DFT-LDA predicts that a parallel bilayer of WSi2N4 on MoSi2N4 midway between AbBcBbA BcCaCcB and AbBcBbA CaAbAaC stacking (stacking sequence read from the bottom up, capital letters denote anions, lattice-matched by strain) (remark: not checked against measurements) has an energy relative to AbBcBbA BcCaCcB stacking of 9.83 meV per unit cell, an interlayer spacing between the facing atomic planes of 3.106 Å and an electrostatic potential step (vacuum above minus below) of 1.0 mV.
rev-vdW-DF2 predicts that a parallel bilayer of MoSi2N4 in AbBcBbA AbBcBbA stacking (sites lettered from the bottom, anions in capitals) (remark: not checked against measurements; sensitive to the choice of valence shells) has an energy relative to AbBcBbA BcCaCcB stacking of 56.58 meV per unit cell and an interlayer spacing between the facing atomic planes of 3.474 Å.